Calculated properties

compound; space group; case; functional; remark; result
neon (Ne); Fm3̄m; -; optB86b-vdW; doubtful; mh* (harmonic average over directions) 5.652 mₑ
tetragonal calcium titanate perovskite; -; -0.75% axial strain in the [110] direction; r2SCAN meta-GGA; doubtful; conduction-band effective mass 0.85 mₑ